Q: What does SevenNet-0 (machine-learned potential) give for Zr$_{5}$VC$_{6}$ (C2/m, #12)?
A: The ΔE$_{f}$ is -0.71 eV atom⁻¹.

Q: What does DFT-r2SCAN give for La$_{4}$RuAg$_{3}$ (Pmm2, #25)?
A: The ΔE$_{f}$ is -0.28 eV atom⁻¹.

Q: What does DFT-PBEsol give for LaMnNP (P4/nmm, #129) (+3% biaxial (001) strain at constant perpendicular cell length)?
A: The net magnetic moment μ is 0.33 Bohr magnetons per atom.

Q: What does DFT-PBEsol give for Ta$_{8}$Nb$_{2}$Ni (C2/m, #12)?
A: The DOS near E$_{F}$ (about ±0.4 eV) is 1.058 states/eV per atom.